First-principles data

HSE predicts that Li2BeP4O12 [P-4] has an enthalpy of formation of -2.4 eV per atom. r2SCAN+U predicts that Pb4Fe3O8 [Amm2] has an enthalpy of formation of -1.4 eV per atom.